First-principles data

At the PBEsol+DMFT level, NiCuPt [Imma, #74] (at a pressure of 4.5 GPa) shows a calculated energy gap of 0.00 eV.

According to HSE06, AgCu2Ga5 [Cm] has a V/N of 16.0 Å³/atom.